Calculated properties

formula	space group	system	functional	remark	result
wurtzite BP	P6₃mc, #186	+1% biaxial strain in the (0001) plane	GFN1-xTB (tight binding)	-	energy relative to the unstrained structure 3.120 meV atom⁻¹; mean biaxial stress (tension positive) 4.101 GPa
trigonal C₂SiZr	P3m1, #156	P3m1 order with 12% unlike pairs	GGA-PBEsol	-	ΔEf -0.1 eV/atom
orthorhombic MgAl₂ZrO₆ (magnesium aluminum zirconium oxide)	Pmma, #51	Pmma order with 67% unlike pairs	GGA-PBE	doubtful: it includes the strain energy of another functional's geometry	energy difference ΔE with respect to the Imm2 ordered configuration -0.134 meV atom⁻¹
HfS₂ (hafnium sulfide)	-	isolated sheet, +2% uniaxial strain along a shortest lattice vector	PET-OMat-S (machine-learned potential)	-	energy relative to the unstrained structure 3.328 meV atom⁻¹; uniaxial stress (tension positive) 1.368 N/m
tetragonal Ge₅Si₄Sn	I4̄, #82	-	GGA-PBEsol	doubtful	me* 0.26 m_0
trigonal Co₆Fe₃GeSi₂	P3̄m1, #164	-	MACE-MPA-0 (machine-learned potential)	without LO-TO splitting	highest-frequency Γ mode without LO–TO splitting 296 1/cm
monoclinic Au₅Cu₃Sn₈ intermetallic	C2/m, #12	+1.5% biaxial strain in the (001) plane	r²SCAN	-	cell volume per atom 22 A^3/atom
orthorhombic Al₄NP₂Sb	Pmm2, #25	-	PET-OMAD-S (machine-learned potential)	-	ΔEf -0.5 eV/atom